DFT (PBEsol) run on In3ScCa2O8 [Cm] finished: energy of mixing ΔE_mix (reference states: CaSc2O4 and CaIn2O4, both in space group Cmcm) = 10.6 meV/atom